Task: estimate the r²SCAN result for a neutral Ni-on-Br antisite in CsNiC2N2Br (I4/mmm) (28-atom cell).
Answer: total spin moment per cell 5 μ_B and largest atomic spin magnetic moment 1.629 μ_B